| Compound | Functional | Remark | Hopping diffusion barrier in the easiest direction [eV] |
|---|---|---|---|
| Mo monomer on a monolayer of W strained pseudomorphically to Ta(110) | PBEsol | not checked against measurements; the added element's arrangement is assumed | 0.974 |